Computed values

D022 Ni3Mo(100) surface, 7.1 Å film | EAM (force field) | γ_surf 1.8 J/m²
HfPdCu in I4mm, (110) surface, 14.3 Å film | WC (remark: doubtful: it includes the strain energy of another functional's geometry) | γ_surf 1.8 J/m²
trigonal Cu3NiSr2Si2(11-20) surface in P3m1, 4.1 Å film | HSE06 (remark: doubtful: it includes the strain energy of another functional's geometry) | γ_surf 1.0 J/m²
tetragonal NiRb2Cl5(100) surface in I4mm, 7.0 Å film | vdW-DF2 (remark: doubtful: it includes the strain energy of another functional's geometry) | γ_surf 0.2 J/m²